At the DFT-r2SCAN level, a (1 1 0)-oriented surface of tetragonal BeSiP2 (space group I-42d, #122) shows an E_vac − E_VBM of 5.84 eV.

According to DFT-r2SCAN, a (0 1 0)-oriented surface of orthorhombic HfCuCsS3 (space group Cmcm, #63) has an E_vac − E_VBM of 1.54 eV.